A neutral H interstitial in MgCrPd6 in P4/mmm (32-atom cell) was studied in optPBE-vdW, where its N(E) within ~0.4 eV of E$_F$ equals 0.948 states/eV per atom, its total spin magnetic moment of the cell equals 0.001 Bohr magnetons and its max. atomic spin moment m$_s$ equals 2.988 Bohr magnetons. Within optB88-vdW, the neutral Ag vacancy in orthorhombic Ag2 Ca1 in Imma, No. 74 (24 atoms/cell) is found to have a N(E) within ~0.4 eV of E$_F$ of 0.429 states/eV per atom.